Simulation summary

| Formula | Symmetry | System | Functional | Result |
|---|---|---|---|---|
| TiSi2 | Cmcm | interstitial F, most stable site, F next to 1 Si and 2 Ti | DFT-r2SCAN | F LVM energy (lowest of 3 modes, fixed host) 26 meV; F LVM energy (middle of 3 modes, fixed host) 48 meV; highest of the three localised-mode energies of fluorine (frozen host) 69 meV |
| Ti | P6_3/mmc, no. 194 | migration of the F interstitial, at the top of the highest barrier on the 3D diffusion pathway, 4 Ti neighboring F | DFT-r2SCAN | lower F vibrational frequency ħω normal to the jump path in a rigid host lattice 50 meV; upper local-mode energy ħω_⊥ of fluorine transverse to the path (frozen host) 56 meV |
| Al3Sc | Pm-3m | interstitial F, most stable site, F next to 3 Al and 1 Sc | DFT-r2SCAN | F LVM energy (lowest of 3 modes, fixed host) 33 meV; F LVM energy (middle of 3 modes, fixed host) 33 meV; highest of the three localised-mode energies of fluorine (frozen host) 37 meV |
| TaN | P-62m | F trapped at a vacancy of Ta, the lowest of the inequivalent Ta sites, F next to 3 Ta and 6 N | DFT-r2SCAN | F LVM energy (lowest of 3 modes, fixed host) 50 meV; F LVM energy (middle of 3 modes, fixed host) 61 meV; highest of the three localised-mode energies of fluorine (frozen host) 68 meV |
| TiAlN2 | I41/amd | F migration by the interstitial mechanism, at rest F takes a site of N and pushes that atom out, at the highest saddle for diffusion in three dimensions, F next to 1 Al and 1 Ti and 2 N | DFT-r2SCAN | lower F vibrational frequency ħω normal to the jump path in a rigid host lattice 72 meV; upper local-mode energy ħω_⊥ of fluorine transverse to the path (frozen host) 98 meV |
| Nb-Al compound NbAl3 | I4/mmm, no. 139 | one F atom captured by the Al monovacancy, energetically preferred Al site, 1 Al and 2 Nb in the coordination shell of F | DFT-r2SCAN | F LVM energy (lowest of 3 modes, fixed host) 33 meV; F LVM energy (middle of 3 modes, fixed host) 36 meV; highest of the three localised-mode energies of fluorine (frozen host) 40 meV |
| tungsten nitride (WN) | Pm-3m, no. 221 | F(i) center, lowest-energy site, F kicks out N and occupies its site, F coordinated by 4 W and 1 N, host N displaced off-lattice | DFT-r2SCAN | F LVM energy (lowest of 3 modes, fixed host) 29 meV; F LVM energy (middle of 3 modes, fixed host) 44 meV; highest of the three localised-mode energies of fluorine (frozen host) 51 meV |